DFT results

La2ScGa2 (C2/m) by r²SCAN -> 4s orbital population per Ga atom (occupied states) 1.2, occupied Ga 4s band centre relative to E$_{F}$ -5.83 eV, 4p orbital population per Ga atom (occupied states) 2.4, occupied Ga 4p band centre relative to E$_{F}$ -1.25 eV
Pr$_{3}$NiGa$_{10}$ (Pmmm, orthorhombic) by r²SCAN -> 5d orbital population per Pr atom (occupied states) 2.2, occupied Pr 5d band centre relative to E$_{F}$ -2.21 eV, 3d orbital population per Ni atom (occupied states) 8.9, occupied Ni 3d band centre relative to E$_{F}$ -2.28 eV, 4s orbital population per Ga atom (occupied states) 1.0, occupied Ga 4s band centre relative to E$_{F}$ -7.02 eV
Zr$_{5}$FePb$_{3}$ (P6$_{3}$/mcm, hexagonal) by r²SCAN -> 6p orbital population per Pb atom (occupied states) 3.0, occupied Pb 6p band centre relative to E$_{F}$ -2.61 eV
Fr2YInCl6 (Fm-3m) by r2SCAN+rVV10 -> 4d orbital population per Y atom (occupied states) 1.7, 5s orbital population per In atom (occupied states) 1.9, VBM-referenced center of mass of the occupied In 5s partial DOS -2.02 eV, 5p orbital population per In atom (occupied states) 0.9, 3p orbital population per Cl atom (occupied states) 5.5, VBM-referenced center of mass of the occupied Cl 3p partial DOS -3.08 eV